First-principles data

a vacuum-separated HfO2 (100) slab containing 6 cation planes and constructed from the antipolar orthorhombic structure (space group Pbca) (Miller indices referred to a 10.0 × 5.2 × 5.0 Å cell, 1 HF adsorbed per 26 Å² surface cell on each side) was studied in r2SCAN+rVV10 (remark: not checked against measurements; the bare film is only metastable), where its ΔE_ads per HF vs. the bare slab (exothermic if negative) equals -2.591 eV.
a Pca2_1 Hf0.5Zr0.5O2 (100) slab in vacuum (6 cation layers) (polarized along c, alternating planes of hafnium and zirconium, 1 oxygen per 26 Å² of each face exchanged for 2 chlorine apiece) was studied in r2SCAN+rVV10 (remark: not checked against measurements; the bare film is only metastable), where its reaction energy relative to the bare film per O replaced by 2 Cl, consuming HCl and releasing H2O (negative if favorable) equals -1.168 eV and its shift in bulk-based ionization potential from the bare-slab value (averaged over both surfaces) equals 0.69 eV.
a free-standing (001) film of 6 cation layers cut from polar orthorhombic (Pca21) ZrO2 (polar axis c, with 1 × (O replaced by 2 F) on each face per 27 Å² cell, faces named by its polarization as cut) was studied in HSE06 on r2SCAN+rVV10 geometries (remark: not checked against measurements; the film left that phase as it relaxed, and what it became depends on the search; rough, as the bare film leaves this phase), where its reaction energy relative to the bare film per O replaced by 2 F, consuming HF and releasing H2O (negative if favorable) equals -2.631 eV.